Calculated properties

Ta6Ga5 (P63/mmc), cell and coordinates from the r²SCAN meta-GGA by DFT-r2SCAN → ballistic-limit conductance per cross-sectional area, current crossing the (0001) plane 0.386 ×10¹⁵ S/m², ballistic-limit conductance per cross-sectional area, current crossing the (10-10) plane 0.323 ×10¹⁵ S/m², ballistic-limit conductance per cross-sectional area, current crossing the (11-20) plane 0.323 ×10¹⁵ S/m², ballistic-limit conductance per cross-sectional area, current crossing the (10-11) plane 0.378 ×10¹⁵ S/m²
Os2Al3 (I4/mmm), Al on Os's site paired with one Os vacancy by RPBE + transition-state theory with r2SCAN vibrations (remark: the same calculation in r2SCAN missed its lab check on diffusion in compounds; a lower path may exist; uses lower magnetic states in which it wasn't relaxed) → log10 Dd ∥ c (defect diffusivity in cm²/s, T = 300 °C) -26.7